{"compound": "Bi1.889In0.111Se3", "space_group": "R-3m", "system": "random alloy", "method": "hybrid DFT (HSE06)", "computed band-gap bowing [eV]": -1.31}
{"compound": "(Ag₀.₆₃₃₅Cu₀.₃₆₆₅)₂ZnSnS₄", "space_group": "I-42m", "system": "randomly mixed alloy", "method": "hybrid DFT (HSE06)", "computed band-gap bowing [eV]": 0.51}
{"compound": "SrAg₀.₇₅Cu₀.₂₅As", "space_group": "P6₃/mmc", "system": "randomly mixed alloy", "method": "hybrid DFT (HSE06)", "computed band-gap bowing [eV]": -0.16}
{"compound": "Bi₂Te₂Se₀.₇₃₃S₀.₂₆₇", "space_group": "R-3m", "system": "randomly mixed alloy", "method": "hybrid DFT (HSE06)", "computed band-gap bowing [eV]": 0.11}
{"compound": "(Sb₀.₃₇₅Bi₀.₆₂₅)₂Se₃", "space_group": "Pnma", "system": "randomly mixed alloy", "method": "hybrid DFT (HSE06)", "computed band-gap bowing [eV]": 0.15}